Calculated properties

| formula | system | theory | surface-modification-induced change in vacuum level relative to the electrostatic potential at the slab center [eV] |
|---|---|---|---|
| AlN(10-10), starting from the clean surface, with 2.2 N per nm² each exchanged for 3 Cl | surface unit cell of 0.93 nm² | HSE06//r2SCAN+rVV10 | 1.89 |